Relaxed structures from a DFT study of interstitial O near the interface of Hf0.5Zr0.5O2/SiO2 on Si(001)

They can include metastable forms and reference structures, such as a clean host or a free molecule. Learned potentials proposed many of the starting structures, and made any amorphous part.

A periodic cell (H4Hf17O131Si122Zr16), relaxed in r2SCAN:
290
Lattice="10.8885 0 0 0 10.8885 0 1.0861 -0.355 38.0228" pbc="T T T"
O 2.855 2.738 0.141
O 8.324 8.126 0.198
Si 4.034 3.865 0.285
Si 9.468 9.282 0.26
Si 1.595 1.74 0.424
Si 2.014 7.059 0.382
Si 4.111 9.399 0.419
Si 7.209 6.983 0.503
Si 7.513 1.814 0.583
Si 9.189 3.591 0.609
Si 0.25 8.162 1.542
Si 2.835 0.063 1.617
Si 8.494 0.033 1.717
Si 5.678 2.8 1.66
Si 3.038 5.474 1.725
Si 5.641 8.209 1.746
Si 8.318 5.399 1.803
Si 0.109 2.778 1.859
Si 4.278 1.392 2.981
Si 9.795 6.809 3.001
Si 1.538 9.543 3.002
Si 7.043 9.587 3.05
Si 1.569 4.171 3.075
Si 4.352 6.817 3.133
Si 9.792 1.308 3.199
Si 6.934 4.12 3.165
Si 5.639 0.042 4.388
Si 8.357 2.72 4.445
Si 2.937 2.752 4.382
Si 0.224 5.505 4.445
Si 2.921 8.202 4.391
Si 8.413 8.181 4.373
Si 0.267 -0.038 4.498
Si 5.655 5.483 4.541
Si 1.616 1.386 5.795
Si 6.99 1.377 5.789
Si 4.26 4.096 5.808
Si 9.742 4.106 5.78
Si 1.578 6.859 5.789
Si 7.068 6.852 5.811
Si 9.744 9.512 5.801
Si 4.295 9.557 5.768
Si 8.371 0.011 7.121
Si 0.224 2.743 7.139
Si 5.646 2.745 7.145
Si 2.919 5.486 7.142
Si 5.672 8.206 7.145
Si 2.962 0.033 7.166
Si 8.403 5.465 7.17
Si 0.215 8.174 7.17
Si 4.324 1.395 8.532
Si 9.727 1.375 8.484
Si 1.571 4.129 8.501
Si 7.01 4.098 8.506
Si 4.304 6.823 8.499
Si 9.754 6.822 8.546
Si 1.58 9.543 8.507
Si 7.037 9.562 8.514
Si 11.067 -0.005 9.839
Si 2.965 2.799 9.848
Si 5.704 0.042 9.879
Si 8.359 2.722 9.861
Si 5.659 5.461 9.871
Si 11.108 5.457 9.896
Si 2.961 8.194 9.865
Si 8.378 8.192 9.889
Si 1.572 1.395 11.087
Si 9.695 4.097 11.209
Si 1.595 6.836 11.229
Si 6.999 6.83 11.235
Si 4.362 9.552 11.207
Si 7.039 1.375 11.298
Si 4.328 4.12 11.284
Si 9.717 9.552 11.279
Si 2.975 0.098 12.417
Si 11.073 2.67 12.45
Si 2.976 5.531 12.617
Si 8.349 5.473 12.589
Si 5.69 8.201 12.64
Si 11.121 8.189 12.593
Si 8.342 -0.022 12.71
Si 5.69 2.745 12.671
Si 1.544 4.056 13.727
Si 1.678 9.622 13.768
Si 4.293 1.325 13.942
Si 9.797 1.34 13.948
Si 9.743 6.828 13.944
Si 7.024 4.136 14.049
Si 4.264 6.94 14.057
Si 7.012 9.498 14.167
Si 2.641 2.531 15.08
Si 10.952 5.2 15.087
Si 0.57 0.2 15.188
Si 8.741 2.984 15.21
Si 3.291 8.791 15.242
Si 5.858 5.788 15.322
Si 5.107 10.417 15.257
Si 8.252 7.863 15.47
O 1.581 1.409 15.625
O 9.86 4.1 15.697
O 7.071 6.782 15.784
H 0.859 5.833 16.162
O 3.083 3.335 16.421
O 8.194 2.208 16.542
O 11.22 10.273 16.595
H 5.383 -0.035 16.656
O 5.095 5.443 16.721
O 2.508 8.673 16.712
O 8.93 8.131 16.95
Si 1.305 9.384 17.566
O 6.493 3.611 17.877
Si 7.863 2.761 18.028
Si 2.604 3.398 17.966
O 10.04 5.942 17.975
O 1.077 3.995 18.062
Si 5.314 4.69 18.125
Si 9.799 7.533 18.195
O 11.24 8.266 18.242
O 9.235 3.506 18.522
O 2.684 1.921 18.593
O 3.834 4.234 18.646
Si 10.517 4.527 18.632
O 1.99 10.279 18.728
O 7.423 1.572 19.003
O 5.941 5.628 19.285
Si 2.086 0.783 19.559
O 9.007 7.767 19.62
O 0.579 1.288 19.918
O 6.643 10.129 19.986
O 10.767 4.797 20.2
Si 7.522 0.593 20.272
O 9.12 0.29 20.416
Si 6.387 5.262 20.801
O 2.953 0.619 20.908
Si 10.376 1.054 21.06
O 7.842 4.622 21.068
Si 9.216 8.046 21.21
Hf 5.998 8.864 21.331
O 5.302 4.21 21.432
O 6.371 6.739 21.492
O 10.411 8.996 21.532
O 7.091 1.241 21.676
O 3.269 5.799 21.652
Zr 9.748 4.512 21.808
O 10.022 2.446 21.89
O 4.148 8.279 21.924
O 7.878 8.643 22.033
O 9.359 6.651 22.085
O 2.876 3.178 22.179
Si 3.908 4.409 22.193
O 1.559 7.718 22.169
O 10.991 0.304 22.363
Si 3.026 7.21 22.389
O 5.358 10.345 22.587
Hf 3.204 1.09 22.819
Zr 0.695 9.259 23.131
O 11.32 4.812 23.162
Zr 7.601 6.693 23.34
O 2.583 10.016 23.338
Hf 6.551 0.899 23.562
O 4.914 2.003 23.613
O 1.601 1.835 23.734
O 3.844 4.663 23.842
O 6.472 5.075 23.791
O 8.87 4.89 23.939
Hf 10.439 1.577 23.958
O 8.405 2 24.027
O 3.338 7.219 24.067
O 5.88 7.654 24.061
Hf 1.893 3.831 24.184
Zr 4.437 9.233 24.155
O 11.488 7.836 24.699
O 10.654 -0.222 24.785
Zr 10.44 6.022 24.768
O 8.746 7.467 24.827
O 6.292 10.148 24.868
Zr 7.519 3.647 24.998
Hf 5.035 5.961 24.988
O 3.768 0.355 25.172
O 11.01 3.09 25.281
O 1.399 5.47 25.499
O 6.577 1.677 25.608
O 2.727 3.013 25.909
O 5.618 4.078 25.854
Zr 4.604 2.24 26.047
Hf 2.147 7.309 26.03
O 3.722 8.719 26.068
O 6.719 6.272 26.324
O 3.754 5.973 26.555
O 8.669 9.708 26.559
O 9.787 5.986 26.655
Zr 6.855 10.635 26.75
Hf 8.308 7.564 26.83
Hf 10.544 10.447 26.82
O 7.993 3.704 26.94
O 1.262 9.103 26.928
O 1.505 0.783 26.954
Zr 3.053 10.421 26.961
O 9.97 1.478 27.092
Hf 0.948 2.714 27.156
O 4.841 0.593 27.465
O 6.546 8.814 27.659
Zr 6.483 4.835 27.845
O 5.051 3.143 28.024
O 1.829 6.857 28.085
O 9.924 7.885 28.139
O 7.394 1.031 28.255
O 10.427 3.917 28.254
O 2.344 3.67 28.361
Hf 8.901 2.49 28.454
Zr 3.23 5.474 28.558
O 7.987 6.095 28.581
O 5.123 6.685 28.7
Hf 9.928 5.842 28.831
O 10.593 10.319 28.931
O 2.799 9.662 28.969
Zr 11.679 8.506 29.058
Zr 5.693 1.72 29.292
O 0.875 1.853 29.451
O 7.274 3.391 29.457
O 5.217 5.448 29.51
Hf 5.869 8.528 29.542
O 3.726 1.469 29.944
O 5.463 10.506 29.893
O 11.04 6.932 30.215
Hf 2.317 2.909 30.296
O 9.242 1.85 30.357
O 2.659 5.066 30.423
O 7.468 8.213 30.496
Hf 3.545 10.356 30.629
Zr 10.857 0.471 30.672
O 9.558 4.63 30.806
O 4.427 8.471 30.988
O 0.922 9.351 30.982
O 5.836 2.493 31.328
Zr 7.903 3.232 31.482
O 1.975 0.84 31.69
O 1.027 3.579 31.808
Si 10.574 4.455 32.046
O 3.521 3.381 32.104
Si 7.746 8.387 32.083
O 7.081 4.935 32.173
Hf 11.182 7.835 32.23
O 2.403 7.19 32.338
O 9.88 0.102 32.409
O 9.192 7.81 32.361
O 7.478 9.933 32.45
Si 4.829 2.593 32.601
Zr 2.499 5.148 32.569
O 7.785 1.693 32.73
O 11.233 5.778 32.69
O 3.204 9.828 32.797
O 6.507 7.583 32.859
Si 8.405 0.245 33.049
O 4.251 1.124 33.009
Hf 4.064 7.937 33.041
Si 2.747 0.468 33.101
O 4.732 5.938 33.055
O 9.725 3.596 33.168
Si 6.381 5.932 33.198
O 5.421 3.325 33.934
O 11.22 8.702 34.018
O 1.91 0.778 34.41
O 2.412 5.212 34.529
O 7.191 5.834 34.61
O 8.254 0.08 34.671
Si 9.964 3.447 34.824
O 3.406 7.625 34.901
O 11.488 2.881 35.16
O 9.258 7.479 35.337
O 8.761 2.534 35.364
O 3.465 2.556 35.415
O 9.645 4.926 35.38
Si 1.939 1.96 35.535
Si 5.094 2.811 35.465
Si 2.436 6.473 35.547
Si 10.757 8.149 35.454
O 6.177 1.582 35.618
Si 8.491 6.07 35.571
Si 7.791 1.262 35.67
O 11.819 6.994 35.852
O 5.428 3.825 36.699
O 10.806 9.247 36.683
O 1.86 1.276 37.002
O 2.883 5.904 37.002
O 7.87 6.009 37.071
O 8.137 0.805 37.17
H 5.845 9.616 37.231
H 10.762 3.657 37.303
O 4.116 7.908 37.965

A periodic cell (H4Hf17O131Si122Zr16), relaxed in r2SCAN:
290
Lattice="10.8885 0 0 0 10.8885 0 1.0861 -0.355 38.0228" pbc="T T T"
O 2.851 2.762 0.167
O 8.315 8.137 0.189
Si 4.033 3.885 0.306
Si 9.458 9.295 0.258
Si 1.589 1.768 0.45
Si 2.008 7.084 0.386
Si 4.106 9.426 0.426
Si 7.191 7 0.482
Si 7.504 1.815 0.564
Si 9.178 3.598 0.604
Si 0.238 8.176 1.542
Si 2.826 0.082 1.627
Si 8.485 0.045 1.715
Si 5.676 2.804 1.659
Si 3.028 5.495 1.731
Si 5.634 8.225 1.744
Si 8.301 5.411 1.784
Si 0.093 2.799 1.874
Si 4.272 1.405 2.986
Si 9.779 6.819 2.993
Si 1.527 9.556 3.003
Si 7.035 9.599 3.049
Si 1.559 4.191 3.082
Si 4.345 6.834 3.134
Si 9.779 1.319 3.202
Si 6.929 4.13 3.159
Si 5.63 0.052 4.389
Si 8.347 2.732 4.446
Si 2.928 2.767 4.383
Si 0.209 5.521 4.445
Si 2.911 8.216 4.391
Si 8.403 8.191 4.37
Si 0.256 -0.027 4.498
Si 5.647 5.492 4.536
Si 1.606 1.397 5.793
Si 6.98 1.389 5.788
Si 4.252 4.107 5.806
Si 9.733 4.116 5.779
Si 1.567 6.873 5.787
Si 7.059 6.86 5.808
Si 9.735 9.521 5.8
Si 4.285 9.567 5.769
Si 8.361 0.021 7.117
Si 0.213 2.752 7.136
Si 5.635 2.754 7.144
Si 2.909 5.497 7.138
Si 5.661 8.213 7.142
Si 2.951 0.042 7.165
Si 8.392 5.473 7.169
Si 0.205 8.184 7.17
Si 4.314 1.401 8.53
Si 9.717 1.384 8.482
Si 1.562 4.138 8.495
Si 6.998 4.105 8.504
Si 4.294 6.831 8.498
Si 9.745 6.83 8.543
Si 1.57 9.552 8.507
Si 7.028 9.569 8.507
Si 11.055 0.001 9.837
Si 2.954 2.806 9.841
Si 5.694 0.044 9.875
Si 8.346 2.729 9.859
Si 5.648 5.468 9.869
Si 11.099 5.464 9.89
Si 2.95 8.201 9.865
Si 8.367 8.2 9.882
Si 1.562 1.403 11.08
Si 9.684 4.106 11.202
Si 1.585 6.84 11.227
Si 6.991 6.839 11.229
Si 4.356 9.553 11.207
Si 7.027 1.377 11.295
Si 4.316 4.124 11.279
Si 9.704 9.558 11.276
Si 2.97 0.107 12.405
Si 11.058 2.675 12.44
Si 2.964 5.53 12.614
Si 8.344 5.487 12.582
Si 5.683 8.198 12.645
Si 11.107 8.193 12.588
Si 8.327 -0.021 12.709
Si 5.676 2.746 12.664
Si 1.526 4.058 13.72
Si 1.673 9.626 13.746
Si 4.28 1.327 13.941
Si 9.785 1.344 13.938
Si 7.018 4.141 14.026
Si 9.732 6.838 13.951
Si 4.258 6.925 14.059
Si 7.001 9.499 14.174
Si 2.621 2.53 15.071
Si 10.939 5.202 15.085
Si 0.56 0.198 15.167
Si 8.727 2.993 15.192
Si 3.278 8.778 15.218
Si 5.856 5.769 15.325
Si 5.088 10.414 15.255
Si 8.237 7.863 15.486
O 1.568 1.403 15.625
O 9.844 4.104 15.692
O 7.055 6.779 15.785
H 0.842 5.829 16.167
O 3.059 3.356 16.402
O 8.149 2.225 16.513
O 11.191 10.244 16.556
H 5.355 -0.043 16.657
O 5.135 5.38 16.735
O 2.475 8.63 16.673
O 8.895 8.115 16.981
Si 1.277 9.351 17.52
Si 2.581 3.398 17.947
Si 7.863 2.715 18.027
O 6.463 3.529 17.986
O 10.013 5.925 17.994
O 1.059 3.995 18.06
Si 5.307 4.646 18.153
Si 9.78 7.515 18.214
O 11.223 8.247 18.229
O 2.651 1.906 18.538
O 9.226 3.478 18.508
Si 10.497 4.508 18.639
O 3.812 4.215 18.651
O 1.975 10.256 18.663
O 7.519 1.457 18.953
O 5.917 5.6 19.316
Si 2.068 0.755 19.489
O 9.028 7.749 19.661
O 0.573 1.244 19.906
O 6.68 10.059 19.981
O 10.741 4.75 20.21
Si 7.567 0.519 20.253
O 9.153 0.193 20.47
O 2.972 0.571 20.812
Si 6.386 5.205 20.819
Si 10.409 0.987 21.081
O 7.832 4.544 21.062
Si 9.221 7.989 21.261
Hf 6.012 8.81 21.331
O 5.318 4.145 21.469
O 7.109 1.22 21.625
O 6.379 6.657 21.554
O 10.402 8.935 21.643
O 3.275 5.731 21.696
Zr 9.723 4.428 21.815
O 10.038 2.371 21.907
O 4.169 8.214 21.882
O 2.858 3.125 22.139
O 9.352 6.576 22.108
O 7.873 8.573 22.069
Si 3.909 4.332 22.199
O 1.587 7.68 22.206
O 11.084 0.26 22.37
Si 3.058 7.165 22.401
O 5.375 10.305 22.558
Hf 3.2 1.019 22.707
O 11.322 4.747 23.124
Zr 0.743 9.22 23.184
Zr 7.609 6.626 23.386
O 2.653 9.996 23.354
Hf 6.594 0.868 23.511
O 4.881 1.926 23.556
O 1.668 1.752 23.764
O 3.886 4.524 23.871
Hf 10.475 1.505 23.992
O 8.893 4.821 23.953
O 6.506 5.013 23.976
O 8.45 1.928 24.05
O 3.387 7.147 24.056
O 5.897 7.58 24.124
Hf 1.863 3.776 24.166
Zr 4.504 9.206 24.205
Zr 10.502 5.98 24.714
O 11.492 7.84 24.749
O 8.785 7.395 24.844
O 6.47 10.126 24.772
O 10.641 10.602 24.837
Hf 4.969 5.909 25.003
Zr 7.571 3.576 25.108
O 3.993 0.238 25.253
O 11.027 3.024 25.284
O 1.466 5.457 25.4
O 6.569 1.686 25.551
Zr 4.527 2.281 25.779
O 2.684 3.044 25.926
O 3.666 8.694 26.015
O 5.639 4.077 26.096
Hf 2.148 7.293 26.104
O 6.654 6.379 26.5
O 9.963 5.927 26.637
O 3.783 6.037 26.581
Zr 6.882 -0.182 26.689
O 8.639 9.665 26.811
Hf 8.59 7.522 26.873
Hf 10.643 10.411 26.905
O 1.587 0.733 26.995
O 8.036 3.776 26.995
O 6.522 7.767 27.025
O 1.376 9.111 27.01
O 9.994 1.424 27.137
Zr 3.266 10.42 27.074
Hf 0.995 2.657 27.215
O 4.529 1.314 27.526
O 5.46 9.755 27.658
Zr 6.548 4.892 28.135
O 1.887 6.8 28.112
O 10.141 7.866 28.127
O 7.264 1.179 28.195
O 10.446 3.861 28.278
O 2.28 3.728 28.393
Hf 8.912 2.468 28.473
Zr 3.425 5.439 28.601
O 8.197 6.115 28.611
O 4.924 3.826 28.731
Hf 10.126 5.799 28.862
O 5.232 6.465 28.955
O 2.936 9.639 29.036
O 10.685 10.292 28.98
Zr 0.966 8.499 29.111
Zr 5.593 1.838 29.338
Hf 5.593 8.478 29.294
O 0.902 1.859 29.492
O 7.346 3.455 29.503
O 5.442 -0.171 30.043
O 3.674 1.559 30.043
O 11.183 6.916 30.247
O 7.284 8.41 30.205
Hf 2.323 2.998 30.312
O 9.245 1.837 30.364
O 2.811 5.141 30.457
Zr 10.904 0.47 30.717
Hf 3.608 10.457 30.718
O 9.609 4.667 30.809
O 4.453 8.523 30.961
O 0.99 9.378 31.022
O 5.859 2.56 31.378
Zr 7.947 3.234 31.522
O 1.95 0.874 31.778
O 1.056 3.698 31.817
Si 7.684 8.486 31.783
O 9.164 7.939 32.011
Si 10.584 4.53 32.08
O 7.122 4.964 32.136
O 3.516 3.434 32.153
Hf 11.145 7.885 32.218
O 7.464 9.995 32.31
O 9.886 0.114 32.429
O 2.407 7.252 32.355
Si 4.832 2.654 32.632
Zr 2.515 5.216 32.578
O 6.557 7.62 32.66
O 7.808 1.717 32.767
O 11.198 5.852 32.763
O 3.261 9.879 32.845
Si 8.389 0.238 33.023
O 4.251 1.182 33.038
O 4.774 5.996 33.022
Hf 4.089 7.978 33.01
Si 6.425 6.009 33.113
Si 2.757 0.505 33.16
O 9.739 3.619 33.167
O 5.431 3.375 33.968
O 11.148 8.759 33.999
O 1.928 0.782 34.48
O 2.457 5.251 34.536
O 7.201 5.937 34.547
O 8.184 0.041 34.642
Si 9.963 3.45 34.828
O 3.462 7.663 34.894
O 11.498 2.914 35.165
O 8.79 2.489 35.341
O 9.277 7.488 35.323
O 3.469 2.59 35.447
O 9.599 4.919 35.387
Si 10.759 8.183 35.444
Si 5.1 2.842 35.485
Si 8.476 6.101 35.548
Si 2.478 6.525 35.535
Si 7.782 1.243 35.649
O 6.177 1.606 35.629
Si 1.944 1.996 35.566
O 11.857 7.056 35.811
O 5.437 3.848 36.726
O 10.799 9.269 36.685
O 1.844 1.322 37.036
O 2.885 5.944 37
O 7.839 6.049 37.044
O 8.138 0.793 37.152
H 5.839 9.643 37.238
H 10.765 3.664 37.303
O 4.106 7.938 37.978

A periodic cell (H4Hf17O131Si122Zr16), relaxed in r2SCAN:
290
Lattice="10.8885 0 0 0 10.8885 0 1.0861 -0.355 38.0228" pbc="T T T"
O 2.863 2.737 0.147
O 8.325 8.12 0.204
Si 4.043 3.862 0.292
Si 9.471 9.274 0.27
Si 1.602 1.738 0.423
Si 2.015 7.051 0.383
Si 4.111 9.393 0.421
Si 7.213 6.974 0.506
Si 7.52 1.806 0.576
Si 9.192 3.585 0.608
Si 0.252 8.152 1.547
Si 2.836 0.057 1.618
Si 8.494 0.027 1.72
Si 5.683 2.788 1.659
Si 3.039 5.468 1.728
Si 5.641 8.201 1.746
Si 8.32 5.39 1.806
Si 0.111 2.771 1.857
Si 4.279 1.385 2.981
Si 9.794 6.801 3.005
Si 1.538 9.537 3.003
Si 1.568 4.165 3.076
Si 4.351 6.812 3.135
Si 7.041 9.58 3.051
Si 9.792 1.303 3.2
Si 6.935 4.11 3.166
Si 5.636 0.034 4.389
Si 2.935 2.745 4.382
Si 8.356 2.712 4.447
Si 0.222 5.497 4.448
Si 2.919 8.196 4.393
Si 8.41 8.174 4.374
Si 5.653 5.475 4.541
Si 0.264 10.843 4.499
Si 1.612 1.38 5.795
Si 6.986 1.37 5.79
Si 4.256 4.089 5.808
Si 9.739 4.099 5.783
Si 7.064 6.845 5.812
Si 1.574 6.853 5.79
Si 9.74 9.506 5.802
Si 4.29 9.55 5.77
Si 8.366 0.004 7.122
Si 0.218 2.735 7.14
Si 5.64 2.738 7.146
Si 2.915 5.479 7.143
Si 5.666 8.198 7.146
Si 2.956 0.025 7.168
Si 8.397 5.457 7.171
Si 0.209 8.167 7.171
Si 4.317 1.388 8.533
Si 9.719 1.369 8.486
Si 1.564 4.123 8.501
Si 7.002 4.091 8.507
Si 4.297 6.817 8.502
Si 9.747 6.816 8.547
Si 1.572 9.537 8.508
Si 7.031 9.555 8.514
Si 11.058 -0.013 9.841
Si 2.956 2.792 9.848
Si 5.696 0.034 9.878
Si 8.349 2.715 9.863
Si 5.65 5.454 9.873
Si 11.099 5.451 9.895
Si 2.952 8.188 9.867
Si 8.369 8.186 9.889
Si 1.561 1.39 11.088
Si 9.684 4.093 11.209
Si 1.585 6.829 11.229
Si 6.99 6.825 11.235
Si 4.354 9.546 11.207
Si 7.027 1.368 11.3
Si 4.318 4.112 11.285
Si 9.706 9.546 11.281
Si 2.967 0.095 12.415
Si 11.059 2.665 12.45
Si 2.963 5.522 12.617
Si 8.339 5.47 12.591
Si 5.679 8.193 12.641
Si 11.109 8.182 12.593
Si 8.328 -0.029 12.712
Si 5.678 2.737 12.674
Si 1.528 4.05 13.728
Si 1.666 9.618 13.759
Si 4.278 1.319 13.948
Si 9.78 1.337 13.948
Si 7.011 4.131 14.047
Si 9.731 6.826 13.95
Si 4.251 6.931 14.054
Si 6.997 9.492 14.17
Si 2.622 2.525 15.083
Si 10.938 5.194 15.091
Si 0.555 0.194 15.178
Si 8.724 2.982 15.214
Si 3.272 8.779 15.235
Si 5.843 5.78 15.322
Si 5.089 10.407 15.26
Si 8.234 7.858 15.475
O 1.566 1.398 15.63
O 9.845 4.095 15.701
O 7.055 6.774 15.784
H 0.844 5.824 16.168
O 3.058 3.34 16.42
O 8.166 2.214 16.546
O 11.19 10.251 16.574
H 5.364 -0.05 16.661
O 5.084 5.433 16.724
O 2.476 8.646 16.697
O 8.9 8.126 16.961
Si 1.276 9.366 17.546
O 6.481 3.618 17.912
Si 7.849 2.759 18.038
Si 2.584 3.401 17.966
O 10.013 5.937 17.982
O 1.061 4.001 18.075
Si 5.297 4.695 18.136
Si 9.771 7.527 18.204
O 11.213 8.26 18.244
O 9.226 3.495 18.527
O 2.664 1.919 18.584
Si 10.498 4.527 18.643
O 3.816 4.233 18.651
O 1.968 10.273 18.691
O 7.414 1.56 19.004
O 5.908 5.647 19.297
Si 2.064 0.769 19.53
O 8.985 7.761 19.634
O 11.45 1.271 19.91
O 6.634 10.12 19.992
O 10.738 4.8 20.211
Si 7.508 0.587 20.277
O 9.105 0.284 20.434
Si 6.37 5.253 20.804
O 2.941 0.578 20.868
O 7.817 4.589 21.044
Si 10.367 1.048 21.063
Si 9.188 8.034 21.227
Hf 5.987 8.843 21.326
O 5.277 4.197 21.419
O 6.375 6.715 21.523
O 3.228 5.78 21.629
O 10.376 8.992 21.554
O 7.069 1.242 21.678
Zr 9.704 4.496 21.81
O 10.016 2.439 21.89
O 4.132 8.256 21.867
O 2.841 3.134 22.093
Si 3.854 4.372 22.126
O 9.328 6.637 22.097
O 1.532 7.714 22.145
O 7.856 8.631 22.055
Si 3.001 7.206 22.349
O 10.996 0.303 22.363
O 5.381 10.313 22.603
Hf 3.164 1.062 22.768
O 11.301 4.819 23.139
Zr 0.685 9.256 23.13
O 2.586 9.997 23.298
Zr 7.59 6.688 23.387
Hf 6.575 0.885 23.572
O 4.882 1.97 23.613
O 1.602 1.823 23.73
O 3.799 4.585 23.791
O 6.434 5.064 23.82
O 8.864 4.901 23.941
Hf 10.426 1.564 23.971
O 8.412 1.992 24.034
O 3.323 7.2 24.025
O 5.85 7.631 24.076
Hf 1.834 3.827 24.167
Zr 4.43 9.227 24.164
Zr 10.456 6.061 24.737
O 11.504 7.867 24.698
O 10.664 -0.224 24.801
O 8.779 7.539 24.825
Hf 4.906 5.923 24.899
O 6.266 10.166 24.916
O 3.736 0.329 25.136
Zr 7.509 3.667 25.068
O 11.002 3.085 25.28
O 1.415 5.484 25.442
O 6.568 1.708 25.572
Zr 4.549 2.221 25.811
O 2.709 3.045 25.911
O 5.581 4.09 25.943
O 7.509 5.769 26.139
Hf 2.13 7.316 26.076
O 3.7 8.745 26.066
O 3.733 6.042 26.522
O 6.324 6.553 26.486
O 8.676 9.773 26.575
O 9.965 6.071 26.677
Zr 6.867 -0.229 26.802
Hf 10.573 10.463 26.848
O 1.517 0.802 26.945
Hf 8.414 7.62 26.866
O 7.988 3.562 27.004
O 1.286 9.127 26.952
Zr 3.062 10.461 26.98
O 9.989 1.481 27.123
Hf 0.95 2.739 27.183
O 4.758 0.86 27.418
O 6.568 8.865 27.683
Zr 6.574 4.873 27.932
O 1.893 6.858 28.113
O 9.966 7.966 28.142
O 7.335 1.1 28.285
O 10.415 3.931 28.259
O 4.964 3.613 28.444
O 2.289 3.735 28.374
Hf 8.932 2.474 28.501
Zr 3.392 5.466 28.541
O 8.069 6.178 28.587
Hf 10.009 5.863 28.834
O 5.22 6.386 28.948
O 2.818 9.678 28.968
O 10.648 10.351 28.953
Zr 0.861 8.533 29.08
Zr 5.645 1.847 29.288
O 0.895 1.887 29.455
O 7.334 3.47 29.494
Hf 5.79 8.316 29.48
O 5.437 10.482 29.775
O 3.74 1.497 29.956
O 11.092 6.944 30.214
Hf 2.362 2.954 30.278
O 9.263 1.864 30.412
O 2.904 5.084 30.432
O 7.39 8.164 30.48
Hf 3.632 10.361 30.618
Zr 10.905 0.492 30.703
O 9.575 4.676 30.808
O 4.441 8.472 30.997
O 0.937 9.367 31
O 5.858 2.513 31.337
Zr 7.936 3.251 31.514
O 1.992 0.867 31.698
O 1.065 3.681 31.744
Si 10.595 4.508 32.041
Si 7.724 8.408 32.041
O 3.516 3.369 32.148
O 7.097 4.968 32.169
Hf 11.18 7.866 32.245
O 2.415 7.219 32.346
O 9.19 7.859 32.307
O 9.898 0.108 32.422
O 7.481 9.963 32.386
Si 4.847 2.604 32.612
Zr 2.535 5.181 32.556
O 11.238 5.819 32.717
O 7.801 1.71 32.755
O 3.236 9.844 32.797
O 6.52 7.614 32.886
Si 8.411 0.248 33.035
O 4.291 1.122 33.002
Si 2.777 0.482 33.092
O 4.748 5.957 33.051
Hf 4.078 7.96 33.053
O 9.77 3.603 33.151
Si 6.395 5.958 33.202
O 5.449 3.336 33.941
O 11.218 8.72 34.032
O 1.944 0.784 34.408
O 2.444 5.217 34.519
O 7.2 5.836 34.614
O 8.241 0.055 34.655
Si 9.993 3.442 34.813
O 3.422 7.632 34.912
O 11.519 2.889 35.152
O 8.803 2.505 35.339
O 9.272 7.47 35.339
O 3.493 2.559 35.42
O 9.65 4.913 35.375
Si 1.967 1.965 35.531
Si 5.12 2.818 35.469
Si 2.453 6.472 35.542
Si 10.766 8.146 35.462
O 6.203 1.59 35.621
Si 8.502 6.063 35.573
Si 7.812 1.25 35.656
O 11.833 6.99 35.841
O 5.446 3.828 36.71
O 10.815 9.238 36.695
O 1.874 1.28 36.998
O 2.888 5.898 37.001
O 7.883 5.997 37.073
O 8.162 0.798 37.157
H 5.845 9.609 37.232
H 10.764 3.653 37.301
O 4.114 7.902 37.969
